Calculated properties

| crystal | space group | theory | electronic permittivity | lab value |
|---|---|---|---|---|
| hexagonal GaTe | P63/mmc | DFT (r2SCAN) | 8.32 | GaTe (C2/m): electronic permittivity = 6.2 |
| Bi2MgMnO6 | C2/c | HSE06, on the structure from r2SCAN+U | 6.14 | - |